Simulation summary

Formula  Space group  Case  Method  Result
Pb2TiSnO6  P4mm, tetragonal  -  MACE-MPA-0 (machine-learned potential)  lowest optical phonon frequency at Γ (imaginary shown as negative) -96.87 1/cm
SrCd2SnSi  I4mm, tetragonal  -  r2SCAN  lowest optical phonon frequency at Γ (imaginary shown as negative) -39.49 1/cm
CGe4Si  P3m1, trigonal  -  MACE-MPA-0 (machine-learned potential)  lowest optical phonon frequency at Γ (imaginary shown as negative) 60.73 1/cm
Rb2CaCl2I2  I4/mmm, tetragonal  -1% (001) biaxial strain  PBEsol  lowest optical phonon frequency at Γ (imaginary shown as negative) 30.92 1/cm; average high-frequency dielectric constant 3.066; zero-frequency electronic refractive index (directional average) 1.751; optical anisotropy Δn (ne − no) 0.038